DFT (r2SCAN) predicts that PrCo2Ga8 (Pbam) has an enthalpy of formation of -0.3 eV per atom. DFT (r2SCAN) predicts that Y6RhP2S3 (C2/m) has an enthalpy of formation of -1.9 eV per atom.